Computed values

According to DFT (r2SCAN), Y$_{6}$RuZn$_{5}$ (Cmmm, no. 65) has a closest Y–Ru contact distance of 2.97 Å and a closest Y–Zn contact distance of 3.02 Å.

At the r2SCAN+rVV10 level, Tl$_{3}$BrCl$_{2}$ (Immm, no. 71) shows a closest Tl–Cl contact distance of 3.17 Å and a closest Tl–Br contact distance of 3.23 Å.